crystal	space group	functional	computed widest DOS gap near the Fermi level EF [eV]	computed gap between the highest occupied and lowest unoccupied levels [eV]
InAl₄Sb₅	Cm, No. 8	HSEsol	1.461	1.461